Computed values

| Formula | Space group | System | Theory | Remark | Result |
|---|---|---|---|---|---|
| monoclinic AgAuSn$_6$Bi$_2$ | C2 | - | r2SCAN+rVV10 | - | density of states within about 0.2 eV of the Fermi energy 0.449 states/eV per atom |
| tetragonal SnH | P4$_2$/mmc | - | DFT-LDA | - | density of states within about 0.2 eV of the Fermi energy 0.310 states/eV per atom; average Fermi velocity 11.10 10⁵ m/s |
| orthorhombic ZrTiSi$_2$ | Pmmm | at a pressure of 8 GPa | DFT-LDA | doubtful: the k-mesh, or the interpolation on it, may be too coarse | density of states within about 0.2 eV of the Fermi energy 0.484 states/eV per atom; average Fermi velocity 5.135 10⁵ m/s |
| rhombohedral CuCrAsI | R3m | - | GGA-PBE | - | density of states within about 0.2 eV of the Fermi energy 0.193 states/eV per atom; average Fermi velocity 2.060 10⁵ m/s; spin polarization around the Fermi energy 99.84 %; maximum local spin moment 3.120 Bohr magnetons |